Computed values

formula, case, theory, remark, "E_B(Ni 2p3/2) (E_F = 0, calibrated to one experimental line) [eV]", Ni 2p3/2 core-level shift with respect to the substrate line [eV]
bare NiAl (110) substrate, "surface Ni atom (bonded to H, 6 Al and 4 Ni, and to B of the adsorbate; 0.1 Å below the adsorbate-free surface's top heavy atom) beside reacted B2H6 (split into B2H5 (on Al and Ni) and H (on Ni)), coverage 1.08 per nm²", RPBE ΔSCF on r2SCAN+rVV10 geometries, "its lab check passed, but had no case like this; other products may be lower", 852.91, 0.03